r²SCAN+SOC gives Hf2RuAu6(001) surface (space group C2/m, #12) (12.4 Å film) a workfunction of 4.65 eV.
r²SCAN+SOC predicts that the (110) surface of IrRhAl2 (space group Fm-3m) (4.2 Å film) has a workfunction of 4.96 eV.
DFT-PBEsol gives Sc2Rh3Ga(10-10) surface (space group P-3m1, #164) (7.6 Å film) a workfunction of 3.88 eV.
r²SCAN+D3(BJ) gives beta-TiCu3(100) surface (8.5 Å film) a workfunction of 4.65 eV.